Calculated properties

[r²SCAN] tetragonal Pd4CuAu4 intermetallic in I4/mmm, #139: minimum Au–Au interatomic distance = 2.78 angstrom, Cu–Au nearest-neighbor distance = 2.79 angstrom, minimum Pd–Pd interatomic distance = 2.81 angstrom
[r²SCAN] ScTi3Fe8 in R3m: minimum Fe–Fe interatomic distance = 2.42 angstrom, Ti–Fe nearest-neighbor distance = 2.82 angstrom, Sc–Fe nearest-neighbor distance = 2.86 angstrom